Calculated properties

With DFT (LDA), we obtain for Al2Sr in P6/mmm a N(E) within ~0.2 eV of EF of 0.525 states/eV per atom and an average Fermi velocity of 6.319 10⁵ m/s.
With PET-OMAD-S+D3(BJ) (machine-learned potential), we obtain for ordered Hg0.6Zn0.4Te in I-4m2 (uniaxially strained by -2.4% along [001]) a strain energy per atom of 1.302 meV per atom and a uniaxial tensile stress (negative in compression) of -0.561 GPa.